{"compound": "Ga4GeSb2Te", "space_group": "I-4", "method": "r2SCAN+rVV10", "net magnetization [μB per atom]": 0.00}